With DFT (PBEsol), we obtain for LaNbO$_{6}$Sn$_{2}$ (space group Fm-3m) a lowest optical phonon frequency at Γ (imaginary shown as negative) of -233.2 cm⁻¹.
With PET-OMat-S (machine-learned potential), we obtain for La$_{5}$Sn$_{3}$ (space group P6$_{3}$/mcm) a second-order elastic constant C$_{44}$ of 23.39 GPa, a polycrystalline Poisson's ratio ν (Hill average) of 0.273, an isotropic aggregate V$_{P}$ of 3.371 km/s, a transverse elastic wave velocity in the polycrystal of 1.884 km/s and a Debye temperature from elastic wave velocities of 192.1 K.
With DFT (PBE), we obtain for RbKHgO2 (space group I4mm) an a-axis length of 4.131 Å, a cell length c of 14.28 Å, a volumetric mass density of 4.867 g cm⁻³ and an average nearest-neighbour interatomic distance of 2.299 Å.
Calculations on CoNiPt$_{2}$Si$_{4}$ (space group Pm) (3 GPa) with rev-vdW-DF2 yield a volume of 13.4 A^3/atom.
Calculations on Hg3S2Se (space group P31m) with DFT (PBEsol) (remark: doubtful) yield a formation energy per atom of -0.18 eV per atom.
Calculations on AgSeTe$_{2}$ (space group I4/mmm) with DFT (PBEsol) (remark: without LO-TO splitting) yield a highest Γ-point phonon frequency of 140 cm⁻¹.
Calculations on AlInMnNi (space group P4/mmm) with DFT (PBEsol) yield a total magnetic moment per atom of 0.58 μ_B/atom.
With DFT (PBEsol), we obtain for cubic GeO$_{3}$Ti a volume of 11.3 A^3/atom.
With WC, we obtain for ClCsI$_{2}$Pb (space group Pmmm) (remark: doubtful) a conduction-band effective mass of 0.80 m0.
With rigid-ion Morse (force field), we obtain for O$_{10}$Sn$_{3}$Ti$_{2}$ (space group P-42$_{1}$m) a Debye temperature from elastic wave velocities of 666.9 K.
With revPBE+D3(BJ), we obtain for GeN$_{2}$Zn (space group R3m) (remark: doubtful: it includes the strain energy of another functional's geometry) a formation energy per atom of -0.08 eV per atom.
With GLLB-SC, we obtain for CaO$_{6}$SrTi$_{2}$ (space group Cmmm) (ε$_{biax}$ = +1% in the (001) plane) a theoretical E$_{gap}$ of 3.92 eV.
With DFT-LDA, we obtain for CdO$_{6}$Sn$_{2}$Zn (space group R3) (+3.6% [0001] uniaxial strain) a volume of 12.1 A^3/atom.
With PET-OMat-S (machine-learned potential), we obtain for MgCdPbGeO6 (space group R3) a volume of 12.1 A^3/atom.
Calculations on AsPSnZn (space group I2$_{1}$2$_{1}$2$_{1}$) (ε$_{biax}$ = -3% in the (001) plane) with HSE06@PBE yield a theoretical lowest direct band-gap energy E$_{dir}$ of 0.837 eV.
Calculations on Ag$_{2}$AuSn (space group F-43m) with DFT (PBEsol) yield a formation energy per atom of -0.06 eV per atom.
With DFT (PBEsol), we obtain for HfZrO4 (space group Pc) (-1% biaxial strain in the (010) plane) a distance from hafnium to the furthest atom in its first coordination sphere of 2.207 Å and an out-of-plane strain ε$_{⊥}$ for the (010) orientation of 0.725 %.
With DFT (PBE), we obtain for double perovskite Ba$_{2}$O$_{6}$OsZn a total magnetic moment per atom of 0.20 μ_B/atom.
With PBE+U, we obtain for B$_{2}$MnO$_{6}$Pb$_{2}$ (space group P2$_{1}$/c) an a-axis length of 5.643 Å, a b of 9.317 Å, a cell length c of 6.494 Å and a ∠(a, c) of the conventional cell of 116.2 degrees.
With DFT (PBE), we obtain for AlIn$_{3}$N$_{6}$Sc$_{2}$ (space group Fmmm) (remark: doubtful) a harmonic mean of the directional hole effective masses of 0.611 m0.
Calculations on AgF$_{6}$KSn (space group F-43m) with PET-MAD-S 1.6 (machine-learned potential) yield a volume of 18.5 A^3/atom.
With DFT (PBE), we obtain for MnS (space group P6$_{3}$/mmc) (10 GPa) a ΔV/V of -20.03 %.
Calculations on a sheet of AlSe with LDA (VWN) yield a theoretical E$_{gap}$ of 1.47 eV.
With WC, we obtain for La2YLuO6 (space group P3m1) (remark: doubtful) a harmonic mean of the directional hole effective masses of 3.687 m0.
Calculations on InScNP (space group P3m1) with PET-OMAD-S (machine-learned potential) yield a volume of 19.1 A^3/atom.
With PBE+U, we obtain for Li$_{4}$MnO$_{6}$Te (space group C2) a largest local magnetic moment (spin contribution) of 4.590 μB.
With DFT (PBEsol), we obtain for C$_{3}$HfSi$_{2}$ (space group P6$_{3}$mc) (remark: doubtful) a static dielectric constant κ of 15.7.
Calculations on ordered W$_{0.5}$Mo$_{0.5}$O$_{3}$ (space group Pmma) (+2.4% shear, axes [100] and [001]) with PET-OMat-S (machine-learned potential) yield an E$_{strain}$ of 1.445 meV/atom and a shear stress τ of 1.328 GPa.
With SevenNet-l3i5 (machine-learned potential), we obtain for ordered W$_{0.5}$Mo$_{0.5}$N (space group Imm2) (+0.5% [100] uniaxial strain) an E$_{strain}$ of 0.266 meV/atom and a longitudinal stress in uniaxial tension (+) or compression (−) of 1.671 GPa.
Calculations on O$_{9}$Pb$_{3}$Ru$_{2}$Sn (space group P4/mmm) (ε$_{biax}$ = +3% in the (001) plane) with DFT (PBEsol) yield a volume of 13.2 A^3/atom.
With PET-MAD-S 1.6 (machine-learned potential), we obtain for ordered Hf$_{0.375}$Zr$_{0.625}$Si (space group Pm) (remark: without LO-TO splitting) a highest Γ-point phonon frequency of 405 cm⁻¹.
Calculations on L12 PbPt$_{3}$ (space group Pm-3m) (lattice parameters set to Pt$_{3}$Sn values) with DFT (PBEsol) yield an average nearest-neighbour interatomic distance of 2.833 Å and a mean distance between the lead site and the 12 closest atoms of 2.833 Å.